First-principles data

## oxygen vacancy in amorphous Sn–Zn–O (Sn:Zn = 1:1), 24 sites able to capture electrons sampled, E_F − E_CBM = 0
DFT-HSE06 results
remark: a learned potential made the glass; not checked against measurements
proportion of sites with equilibrium charge state 0: 58 %
proportion of sites with equilibrium charge state +2: 42 %

## oxygen vacancy in amorphous In–Ga–Zn–O (In:Ga:Zn = 2:1:1), 32 sites able to capture electrons sampled, E_F − E_CBM = 0
DFT-HSE06 results
remark: a learned potential made the glass; not checked against measurements
proportion of sites with equilibrium charge state 0: 19 %